NaZn₄Sb₃ (space group P6₃/mmc) | r2SCAN | plasmonic quality factor −ε1/ε2 at 555 nm: 0.00 | optical reflectivity at a wavelength of 555 nm: 44 % | T_vis (daylight, 10 nm thick film): 31 % | difference in %R between polarizations (λ = 555 nm): 2 points
WC-type zirconium monotelluride | r2SCAN+rVV10 | plasmonic quality factor −ε1/ε2 at 555 nm: 0.00 | optical reflectivity at a wavelength of 555 nm: 44 % | T_vis (daylight, 10 nm thick film): 31 % | difference in %R between polarizations (λ = 555 nm): 4 points